Computed values

crystal	symmetry	case	theory	remark	result
Pb2Co3Fe3C2	Pmmm	-	LDA	-	electronic DOS in a window of about ±0.2 eV centered on the Fermi energy 0.808 states/eV per atom; spin polarisation of the electronic states near the Fermi level 1.32 %; maximum site-projected spin moment 0.601 μB
WMo2	P-3m1	+3.6% biaxial strain in the (0001) plane	AM05	-	electronic DOS in a window of about ±0.2 eV centered on the Fermi energy 0.594 states/eV per atom; average band velocity magnitude at E_F 6.832 10⁵ m/s; strain-induced change in total energy 57.39 meV/atom; average of the two in-plane principal stresses (tension taken as positive) 15.98 GPa
PtCoFe	C2/m	(100) in-plane biaxial strain of +3%, no out-of-plane cell relaxation	rSCAN	-	electronic DOS in a window of about ±0.2 eV centered on the Fermi energy 0.768 states/eV per atom; spin polarisation of the electronic states near the Fermi level -63.48 %; maximum site-projected spin moment 3.108 μB
Al2NiCo	P2_1	-	PBEsol	-	electronic DOS in a window of about ±0.2 eV centered on the Fermi energy 0.767 states/eV per atom
SnZnCu2O4	P4mm	under 2 GPa	PBE+D3(BJ)	-	electronic DOS in a window of about ±0.2 eV centered on the Fermi energy 0.318 states/eV per atom
IrRuGeSi	P4mm	ε_biax = -0.5% in the (001) plane	r2SCAN	-	electronic DOS in a window of about ±0.2 eV centered on the Fermi energy 0.391 states/eV per atom; average band velocity magnitude at E_F 5.842 10⁵ m/s; strain-induced change in total energy 0.727 meV/atom; average of the two in-plane principal stresses (tension taken as positive) -2.085 GPa
NbTe2	-	sheet	PBEsol	-	electronic DOS in a window of about ±0.2 eV centered on the Fermi energy 1.133 states/eV per atom
NbTaCSi	R3m	-	PBEsol	-	electronic DOS in a window of about ±0.2 eV centered on the Fermi energy 0.670 states/eV per atom; average band velocity magnitude at E_F 5.027 10⁵ m/s
In3Li	Pm-3m	-	PBEsol	doubtful	electronic DOS in a window of about ±0.2 eV centered on the Fermi energy 0.446 states/eV per atom; average band velocity magnitude at E_F 10.56 10⁵ m/s
MnNi3Al2	P4/mmm	-2.25% uniaxial strain along [100]	LDA	-	electronic DOS in a window of about ±0.2 eV centered on the Fermi energy 0.590 states/eV per atom; spin polarisation of the electronic states near the Fermi level -20.80 %; maximum site-projected spin moment 3.170 μB
hexagonal NiSe	P63/mmc	-	PBEsol	-	electronic DOS in a window of about ±0.2 eV centered on the Fermi energy 0.616 states/eV per atom; average band velocity magnitude at E_F 4.469 10⁵ m/s
PbGaIn2Sr2	P3m1	-	optB88-vdW	-	electronic DOS in a window of about ±0.2 eV centered on the Fermi energy 0.533 states/eV per atom
Al3CoPtIr	P4mm	-1.6% uniaxial deformation along [100]	PBEsol	-	electronic DOS in a window of about ±0.2 eV centered on the Fermi energy 0.334 states/eV per atom; strain-induced change in total energy 2.246 meV/atom; longitudinal stress in uniaxial tension (+) or compression (−) -3.965 GPa
LaBiFe2O6	R32	-2.4% biaxial strain in the (0001) plane, other dimensions held	PBEsol	-	electronic DOS in a window of about ±0.2 eV centered on the Fermi energy 0.596 states/eV per atom; spin polarisation of the electronic states near the Fermi level -61.37 %; maximum site-projected spin moment 2.340 μB; average of the two in-plane principal stresses (tension taken as positive) -9.903 GPa
SnCdSe2	P4mm	-	r²SCAN+rVV10	doubtful	electronic DOS in a window of about ±0.2 eV centered on the Fermi energy 0.129 states/eV per atom
hcp Hf	P63/mmc	-	RPBE	-	electronic DOS in a window of about ±0.2 eV centered on the Fermi energy 0.777 states/eV per atom; average band velocity magnitude at E_F 4.074 10⁵ m/s